Ti2Zn2Al (I4/mmm) by r²SCAN → ΔEf -0.3 eV atom⁻¹